1. (NH₂ + H)/Si(100)-(2×1) with one pair on every dimer and all pairs oriented alike along the row, band of the rock of CH3 bonded to Si (the 3rd highest in wavenumber of 3 such; 2 modes per cell) at the reacting site after the step N-H* + SiMe3(NMe2) → N-SiMe3* + HNMe2, cell covering 1.2 square nanometres: r2SCAN+rVV10 (remark: the product may have lower forms) position of the band's lowest-lying mode in the harmonic approximation 662 cm-1, upper end of the band's harmonic frequency range 668 cm-1
2. low-cristobalite SiO₂(101) (single-silanol coverage: 4.9 nm⁻²), band of the O-H stretch of weakly hydrogen-bonded OH bonded to Si (2 modes per cell) at the reacting site after the step O-H* + Si(nPr)(OMe)3 → O-Si(nPr)(OMe)2* + MeOH, cell covering 1.6 square nanometres: r2SCAN+rVV10 (remark: such values missed their lab check in r2SCAN+rVV10; the product may have lower forms) position of the band's lowest-lying mode in the harmonic approximation 3718 cm-1, upper end of the band's harmonic frequency range 3736 cm-1